Calculated properties

substitutional F at the Co site 4.1 Å below the Al/Co-terminated CoAl(110) surface, relaxed F position: off-site; r2SCAN+rVV10 on rescaled rev-vdW-DF2 geometries (remark: the same calculation in rev-vdW-DF2 missed its lab check on pure metals; the slab may have a lower magnetic state); substitution energy with F referenced to HF(g) − ½ H$_2$(g) and Co to ferromagnetic bulk Co 2.61 eV
Cu_Nb defect 3.3 Å beneath the Si-terminated (10$\bar{1}$2) surface of NbSi$_2$; BEEF-vdW on rescaled rev-vdW-DF2 geometries (remark: the same calculation in rev-vdW-DF2 missed its lab check on pure metals); E$_{sub}$ (Cu replacing Nb, solid Cu and Nb as references) 2.79 eV; energy change on moving the impurity to this site from an equivalent site 4.1 Å below the surface -0.57 eV